Calculated properties

Ni at the Σ5 (210)[001] symmetric tilt grain boundary in fcc Rh, substituting for Rh, 1.24 solute atoms per nm²
functional: r²SCAN
remark: the functionals differ on the solute's moment
Ni solute magnetic moment: 0.77 Bohr magnetons